First-principles data

NiPt (R-3m), +2.25% biaxial strain in the (10-10) plane, other dimensions held; LDA; magnetic moment 0.49 μB per atom; vs observed: unstrained NiPt (disordered, Fm-3m): saturation moment per atom 0.25 μB (disordered, vibrating sample magnetometer)
TaCo5 (Cmmm); SCAN+rVV10; magnetic moment 1.10 μB per atom
Br2Fe2OS2Sr2 (I4/mmm, #139); HSE12; magnetic moment 0.89 μB per atom
Fe3Ge (Pm-3m), -0.8% biaxial strain in the (001) plane; r2SCAN; magnetic moment 1.95 μB per atom; vs observed: unstrained Fe3Ge (cubic L1_2 (ε1), Pm-3m): saturation moment per atom 1.65 μB (0 K)
PdV (Pm-3m); optB88-vdW+SOC; magnetic moment 1.12 μB per atom
MnFe2Ga3 (Cmmm); r2SCAN; magnetic moment 0.00 μB per atom
FeNiPd7 (Fmm2, #42); r2SCAN; magnetic moment 0.73 μB per atom
Gd6O12Te (R-3, #148); HISS; magnetic moment 2.21 μB per atom
FeIr7 (Fm-3m), at 5 GPa; BEEF-vdW (remark: not the ground state); magnetic moment 0.51 μB per atom
AuCrS2 (R-3m, #166); HSE06; magnetic moment 0.00 μB per atom
VHfS4 (P-6m2), on the lattice of WHfS4; rVV10; magnetic moment 0.15 μB per atom
AlF5Mn (Immm, #71), ε_biax = +2.4% in the (100) plane, all other strains zero; PBEsol; magnetic moment 0.71 μB per atom
AlMnNiRu (F-43m, #216), uniaxial strain ε = +0.75% along [001]; WC; magnetic moment 0.99 μB per atom
LiFeF6 (R-3), +5.4% shear strain between [0001] and [11-20]; LDA+U (remark: doubtful: it relaxed to a cell whose proportions differ from the given one's by over 8%); magnetic moment 0.38 μB per atom
MnLi5 (Cmmm); r2SCAN (remark: not the ground state); magnetic moment 0.72 μB per atom
Au4PtRh4 (I4/mmm, #139); BEEF-vdW; magnetic moment 0.42 μB per atom